Mn2CoNi (C2/m) by MACE-MPA-0 (machine-learned potential) => bulk elastic modulus 64 GPa
O2Ta(001) slab (P21/c), slab thickness = 7.6 Å by r2SCAN+rVV10 => DOS within ~0.2 eV of EF 0.333 states/eV per atom
Ni4P2Zr (P42/mnm) by DFT-LDA (remark: doubtful: the average over energy may be far from the value at the Fermi level itself, and can even change the other way) => DOS within ~0.4 eV of EF 0.707 states/eV per atom
Ga2Rh2Y, (100) film, ~8 Å thick, indexed on the ordered crystal's axes, outermost Ga replaced by Al by HSE => work function φ 3.9 eV
Ba2Cu3O5 (Immm) by GGA-PBEsol => cell volume per atom 13 Å^3/atom
Hf2IrMn(110) slab (P4/mmm), slab thickness = 11.2 Å by HSE => work function φ 4.2 eV
BaCu2Ga5 (Immm), Co substituting for Cu, 1 in 8 by r²SCAN => DOS within ~0.4 eV of EF 0.323 states/eV per atom
ordered Ga0.75Al0.25N (I-42m), neutral Ga antisite on the Al site, periodic cell with 32 atoms by GGA-PBEsol => average outward movement of the atoms coordinating the defect site 0.046 Å, maximum host-atom displacement 0.046 Å
AsP, Ge substituting for As in a sheet, 6.25% Ge by HSE => calculated energy separation between the highest filled and lowest empty states 1.264 eV, net spin magnetisation per cell 1 μ_B, largest single-site spin moment (m_max) 0.212 μ_B
CrMoN4Ta2(11-20) slab (P-6m2), slab thickness = 7.1 Å by vdW-DF2 => work function φ 4.1 eV
Ru5YZr4(110) slab (P4/mmm), slab thickness = 4.6 Å by GGA-PBEsol => DOS within ~0.2 eV of EF 0.811 states/eV per atom
CoMn2O3S3 (Cm) by r²SCAN => largest single-site spin moment (m_max) 2.741 μ_B
AlAu3In (P21/m) by GGA-PBEsol => formation energy -0.3 eV per atom
InGaS2 (P63mc) by rev-vdW-DF2 => average electron effective mass 0.15 m_0
BaCuSe3Sn, (001) film, thickness t ≈ 9 Å (ordered-cell indices) by r²SCAN => work function φ 4.8 eV
MnNbRuTi(110) slab (P4mm), slab thickness = 19.3 Å by r2SCAN+rVV10 => work function φ 4.6 eV
orthorhombic GeSe, Co on the Ge site, site fraction 1/16 by r2SCAN+rVV10 => net spin magnetisation per cell 3 μ_B, largest single-site spin moment (m_max) 2.358 μ_B
Ca5Zn3 (Fmmm), Mg on the Zn site (site 2 of 3), site fraction 1/12 by PET-OMat-S (machine-learned potential) => ΔE_sub 0.7 eV
Si2C (I-4m2), neutral Si vacancy (next to 4 C), 54-atom cell, Si-rich by PET-OMAD-S (machine-learned potential) => formation energy 3.4 eV
PaP2 (P4/nmm), neutral P vacancy (8-fold site), 24-atom cell by r²SCAN => average outward movement of the atoms coordinating the defect site 0.015 Å, maximum host-atom displacement 0.061 Å
Rb2NaAs (P63/mmc) by MACE-MPA-0 (machine-learned potential) => formation energy -0.3 eV per atom
Hf2ZrTiN2 (Amm2), (010) surface, 11.2 Å film by HSE => DOS within ~0.2 eV of EF 0.479 states/eV per atom
CdMg3Se6Zn2 (Cm), neutral Cd antisite on the Zn site (site 2 of 2), 36-atom supercell, referenced to the pure elements by DFT-LDA (remark: doubtful: it includes the strain energy of another functional's geometry) => formation energy 0.0 eV
Pd5V4, (001) film, ~7 Å thick, outermost Pd replaced by Ag by HSE => calculated E_gap 0.0 eV